formula & symmetry & method & remark & result \\
\hline
Cs2TeBrCl5 & I4mm & GGA-PBEsol & - & hole effective mass (harmonic mean over directions) 1.848 m_0; VRH shear modulus G 6.27 GPa; Hill Young's modulus E$_{H}$ 15.83 GPa; maximum phonon frequency at Γ (simulation cell) 270.4 cm⁻¹; formation energy referenced to the Fm$\bar{3}$m phases of Cs$_{2}$TeCl$_{6}$ and Cs$_{2}$TeBr$_{6}$ 2.275 meV/atom; Poisson's ratio (Voigt–Reuss–Hill average) 0.262 \\
orthorhombic AgBiTeCl$_{2}$ & Cmcm & LDA & doubtful & hole effective mass (harmonic mean over directions) 1.105 m_0 \\